DFT results

otherwise H-saturated Ge(001)(2×1), reaction Cl* + H* → HCl(g) (recombinative desorption) at the two atoms of one dimer (Ge-Cl and Sn-H), slab model with a 2.56 nm² lateral cell / r²SCAN+rVV10 (remark: not checked against measurements) / reaction energy with products at infinite separation: 1.73 eV / ΔE<sub>rxn</sub> (adsorbed products, before desorption): 1.43 eV / energy cost of desorbing the gaseous product from the surface: 0.29 eV
hydroxylated m-ZrO<sub>2</sub>(-111) with 4.5 bridging OH/nm², reaction O-H* + MoO2Cl2 → O-MoOCl2(OH)*, 1.33 nm² of surface per supercell / r²SCAN+rVV10 (remark: not checked against measurements) / reaction energy from the separated reactants to the adsorbed products: -2.60 eV
Si(111) with one H bonded to every outermost Si atom, etch step (*Si)SiF3 → *SiF + SiF2(g) (SiF2 leaving; once the site has reacted with 2 HF), periodic surface cell, 1.15 nm² in area / HSE06-D3(BJ)//r²SCAN+rVV10 with a ωB97M-V cluster correction (remark: not checked against measurements) / surface reaction energy before product desorption: 1.41 eV
surface reaction cyclo[CH<sub>2</sub>CH<sub>2</sub>CH<sub>2</sub>CH<sub>2</sub>CH](ads) → cyclo[CH<sub>2</sub>CH<sub>2</sub>CH<sub>2</sub>CHCH](ads) + H(ads) on Rh(111) / RPBE//rev-vdW-DF2 (remark: not checked against measurements) / energy of reaction with all species adsorbed separately: -0.32 eV
a-Si<sub>3</sub>N<sub>4</sub> surface bearing 4.3 NH<sub>2</sub> groups and 4.3 NH groups per nm², reaction NH2* + BuNH2 → C4H10N* + NH3 (BuNH2 = butylamine), 1.16 nm² of surface per supercell / optB88-vdW//r²SCAN+rVV10 (remark: not checked against measurements; its edge-sharing tetrahedra may be unusually reactive; one patch of a glass that a learned potential made; the slab has a lower form) / reaction energy from the separated reactants to the adsorbed products: -0.82 eV / reaction energy from the separated reactants to the separated products: -0.31 eV / reaction energy for desorption of the gaseous product: 0.51 eV
I elimination from adsorbed cyclo[CH(SiI)CHCHCHCH] to adsorbed cyclo[CH(Si)CHCHCHCH] plus adsorbed I on the Si-terminated NiSi<sub>2</sub>(111) surface / rev-vdW-DF2 (remark: not checked against measurements) / energy of reaction with all species adsorbed separately: -0.02 eV
otherwise clean Si(001)-2×1, with its top layer of Ge, reaction Ge2H5* → GeH2* + GeH3* (decomposition of an adsorbed fragment; the group's GeH3 moves to a surface Ge atom that is three or more bonds from its site, and its Ge atom bonds to a surface Ge atom that is bonded to its site) at the two atoms of one dimer (Ge-Ge2H5 and Ge-H), 2.36 nm² cell / r²SCAN+rVV10 (remark: not checked against measurements; other bonds change too) / reaction energy ΔE: -0.65 eV
a-HfO<sub>2</sub> with a surface OH coverage of 6.7 per nm², reaction HfI4 → HfI3* + I*, 1.19 nm² of surface per supercell / ωB97M-V//r²SCAN+rVV10 (remark: not checked against measurements; one patch of a glass that a learned potential made) / reaction energy from the separated reactants to the adsorbed products: -2.79 eV